TASK predicts that V_O near the SiO<sub>2</sub>/Si<sub>0.75</sub>Ge<sub>0.25</sub>(110) interface, Si<sub>0.75</sub>Ge<sub>0.25</sub> strained to Si (site in the amorphous SiO<sub>2</sub> film, 2.4 Å off interface 1, CN = 2 (Si)) (remark: one site in one model; shallow levels aren't counted) has a defect charge q stable over the whole Si<sub>0.75</sub>Ge<sub>0.25</sub> bandgap of 0.00 e.
HSE06 gives C on Si's site near the interface of pseudomorphic Si0.75Ge0.25 on Si(001) (3.4 Å into the Si0.75Ge0.25 from interface 1) (remark: one site in one model; shallow levels aren't counted) a defect charge q stable over the whole Si<sub>0.75</sub>Ge<sub>0.25</sub> bandgap of 0.00 e.